{"formula": "beta-MgMoO4", "case": "+3% strain applied along the [100] axis", "xc": "DFT-HSE06", "a [angstrom]": 10.60, "cell length b [angstrom]": 9.190, "c [angstrom]": 6.996, "ρ_calc [g/cm^3]": 3.756, "mean nearest-neighbour (NN) spacing [angstrom]": 1.802, "shortest Mo–neighbor distance in the first coordination shell [angstrom]": 1.726}